The complex formed by an oxygen-site vacancy and an oxygen-site vacancy in polar orthorhombic hafnium oxide [Pca2_1] (most favourable atomic arrangement for each defect charge) was studied in HSE06 (remark: not checked against measurements), where its change in formation energy at a hydrostatic volume change of -1.5% (charge -2, Fermi level at the valence band top) equals -13 meV, its change in formation energy at a hydrostatic volume change of +1.5% (charge -2, Fermi level at the valence band top) equals 11 meV, its change in formation energy at -2% biaxial strain in the (001) plane (charge -2, Fermi level at the valence band top) equals -251 meV, its change in formation energy at +2% biaxial strain in the (001) plane (charge -2, Fermi level at the valence band top) equals 75 meV, its change in formation energy at -1% strain under uniaxial stress along [100] (charge -2, Fermi level at the valence band top) equals -103 meV and its change in formation energy at +1% strain under uniaxial stress along [100] (charge -2, Fermi level at the valence band top) equals 85 meV.
Sn on Si's site next to interstitial N in diamond cubic Si [Fd-3m] (in its lowest form at each charge) was studied in HSE06, where its change in formation energy at a hydrostatic volume change of -1.5% (charge +1, Fermi level at the valence band top) equals 159 meV, its change in formation energy at a hydrostatic volume change of +1.5% (charge +1, Fermi level at the valence band top) equals -155 meV, its change in formation energy at -2% biaxial strain in the (001) plane in the most favourable orientation (charge +1, Fermi level at the valence band top) equals 1 meV, its change in formation energy at +2% biaxial strain in the (001) plane in the most favourable orientation (charge +1, Fermi level at the valence band top) equals -269 meV, its change in formation energy at -1% strain under uniaxial stress along [110] in the most favourable orientation (charge +1, Fermi level at the valence band top) equals -29 meV and its change in formation energy at +1% strain under uniaxial stress along [110] in the most favourable orientation (charge +1, Fermi level at the valence band top) equals -93 meV.
Within HSE06, gallium-site platinum in monoclinic InGaZnO4 (IGZO) [P2/m] (ordered cations, ground-state configuration in each charge state) (remark: the supercell may bias an open shell's anisotropy; not checked against measurements) is found to have a change in formation energy at a hydrostatic volume change of -1.5% (charge 0) of 97 meV, a change in formation energy at a hydrostatic volume change of +1.5% (charge 0) of -97 meV, a change in formation energy at -2% biaxial strain in the (001) plane (charge 0) of 221 meV, a change in formation energy at +2% biaxial strain in the (001) plane (charge 0) of -181 meV, a change in formation energy at -1% strain under uniaxial stress along [100] (charge 0) of -32 meV and a change in formation energy at +1% strain under uniaxial stress along [100] (charge 0) of 32 meV.
Copper-site molybdenum in theta-copper dialuminide was studied in PBEsol (remark: not checked against measurements), where its change in formation energy at a hydrostatic volume change of -1.5% equals 93 meV, its change in formation energy at a hydrostatic volume change of +1.5% equals -88 meV, its change in formation energy at -2% biaxial strain in the (001) plane equals 188 meV, its change in formation energy at +2% biaxial strain in the (001) plane equals -188 meV, its change in formation energy at -1% strain under uniaxial stress along [100] equals 28 meV and its change in formation energy at +1% strain under uniaxial stress along [100] equals -31 meV.
Within PBEsol, Ta on Cu's site in Cu [Fm-3m] (remark: this method missed its lab check) is found to have a change in formation energy at a hydrostatic volume change of -1.5% of 125 meV, a change in formation energy at a hydrostatic volume change of +1.5% of -116 meV, a change in formation energy at -2% biaxial strain in the (111) plane of 205 meV, a change in formation energy at +2% biaxial strain in the (111) plane of -203 meV, a change in formation energy at -1% strain under uniaxial stress along [100] of 10 meV and a change in formation energy at +1% strain under uniaxial stress along [100] of -18 meV.
Oxygen-site fluorine in rutile germanium dioxide (most favourable atomic arrangement for each defect charge) was studied in HSE06 (remark: not checked against measurements), where its change in formation energy at a hydrostatic volume change of -1.5% (charge +1, Fermi level at the valence band top) equals 42 meV, its change in formation energy at a hydrostatic volume change of +1.5% (charge +1, Fermi level at the valence band top) equals -45 meV, its change in formation energy at -2% biaxial strain in the (001) plane (charge +1, Fermi level at the valence band top) equals 49 meV, its change in formation energy at +2% biaxial strain in the (001) plane (charge +1, Fermi level at the valence band top) equals -106 meV, its change in formation energy at -1% strain under uniaxial stress along [100] (charge +1, Fermi level at the valence band top) equals 3 meV and its change in formation energy at +1% strain under uniaxial stress along [100] (charge +1, Fermi level at the valence band top) equals -18 meV.
Within HSE06, N on O's site next to N on O's site in bixbyite In2O3 [Ia-3] (in its lowest form at each charge) (remark: the supercell may bias an open shell's anisotropy; not checked against measurements) is found to have a change in formation energy at a hydrostatic volume change of -1.5% (charge +1, Fermi level at the valence band top) of 63 meV, a change in formation energy at -2% biaxial strain in the (001) plane in the most favourable orientation (charge +1, Fermi level at the valence band top) of -76 meV, a change in formation energy at -1% strain under uniaxial stress along [110] in the most favourable orientation (charge +1, Fermi level at the valence band top) of -57 meV and a change in formation energy at +1% strain under uniaxial stress along [110] in the most favourable orientation (charge +1, Fermi level at the valence band top) of -38 meV.
Within HSE06, an interstitial hydrogen atom in wurtzite aluminum nitride (most favourable atomic arrangement for each defect charge) (remark: not checked against measurements) is found to have a change in formation energy at a hydrostatic volume change of -1.5% (charge +1, Fermi level at the valence band top) of 108 meV, a change in formation energy at a hydrostatic volume change of +1.5% (charge +1, Fermi level at the valence band top) of -106 meV, a change in formation energy at -2% biaxial strain in the (001) plane (charge +1, Fermi level at the valence band top) of 14 meV, a change in formation energy at +2% biaxial strain in the (001) plane (charge +1, Fermi level at the valence band top) of 10 meV, a change in formation energy at -1% strain under uniaxial stress along [100] (charge +1, Fermi level at the valence band top) of -4 meV and a change in formation energy at +1% strain under uniaxial stress along [100] (charge +1, Fermi level at the valence band top) of 2 meV.